First-principles data

Compound  Symmetry  Case  Theory  Remark  Result
NaNiO2  P21/c  +2% biaxial strain in the (001) plane  PBEsol  doubtful  mean density of states in a window of roughly ±0.2 eV centred on E_F 0.184 states/eV per atom; DOS spin polarization near E_F 92.78 %
ordered Ta0.5Nb0.5P  #123  -  r2SCAN  doubtful  mean density of states in a window of roughly ±0.2 eV centred on E_F 0.685 states/eV per atom; mean Fermi velocity ⟨v_F⟩ 6.523 10⁵ m/s
C15 ZrMn2  #227  -  RPBE  -  mean density of states in a window of roughly ±0.2 eV centred on E_F 1.051 states/eV per atom; DOS spin polarization near E_F 45.86 %; maximum site-projected spin moment 0.998 Bohr magnetons
Hf4CN3  #221  lattice parameters set to Nb4CN3 values  r2SCAN  -  mean density of states in a window of roughly ±0.2 eV centred on E_F 0.238 states/eV per atom